Relaxed structures from a DFT study of the aqueous cleavage of the Si-N bond of Si(NH2)2(OH)-NHSiH3 (a cluster model of silicon nitride) by water; no further explicit waters

They can include metastable forms and fragments. Learned potentials proposed many of the starting structures.

The reactants' complex (11 H, 3 N, 2 O and 2 Si atoms, singlet), relaxed in B3LYP-D4 in a continuum of water:
18
pbc="F F F"
N -0.215 0.8 -1.21
Si -0.114 0.282 0.41
N -0.95 -1.235 0.426
O -0.837 1.185 1.601
N 1.551 0.347 0.826
Si 2.922 0.094 -0.198
O -3.632 -0.754 -0.403
H 0.27 1.635 -1.531
H -1.043 0.615 -1.771
H -0.616 -1.946 -0.226
H -1.084 -1.671 1.34
H -1.803 1.151 1.658
H 1.763 0.481 1.815
H 3.158 1.228 -1.132
H 4.119 -0.056 0.667
H 2.763 -1.128 -1.029
H -2.694 -0.926 -0.128
H -3.559 -0.101 -1.115

The products' complex (11 H, 3 N, 2 O and 2 Si atoms, singlet), relaxed in B3LYP-D4 in a continuum of water:
18
pbc="F F F"
N 0.976 1.842 -0.164
Si -0.39 1.424 0.769
N 0.187 0.597 2.143
O -1.29 2.652 1.433
N -0.345 -1.422 -1.732
Si 0.583 -2.454 -0.673
O -1.44 0.662 -0.246
H 0.876 2.1 -1.143
H 1.78 2.3 0.258
H -0.419 0.421 2.94
H 0.89 -0.131 2.046
H -1.915 3.104 0.848
H -1.149 -1.866 -2.182
H 1.222 -3.614 -1.351
H 1.645 -1.625 -0.057
H -0.337 -2.967 0.369
H 0.191 -0.943 -2.459
H -1.065 -0.082 -0.799

An intermediate (11 H, 3 N, 2 O and 2 Si atoms, singlet), relaxed in B3LYP-D4 in a continuum of water:
18
pbc="F F F"
N 1.771 0.929 0.786
Si -0.187 0.409 0.449
N -0.422 2.044 -0.064
O -1.863 -0.061 0.303
N 0.397 -0.843 -0.623
Si -0.551 -2.115 -1.29
O -0.163 0.05 2.104
H 1.838 1.695 1.461
H 2.27 1.23 -0.056
H -1.316 2.352 -0.436
H 0.326 2.685 -0.31
H -2.306 0.227 -0.506
H 1.389 -0.891 -0.846
H -1.639 -1.648 -2.193
H 0.364 -2.962 -2.106
H -1.183 -3.002 -0.275
H 2.299 0.147 1.181
H -1.027 -0.246 2.424
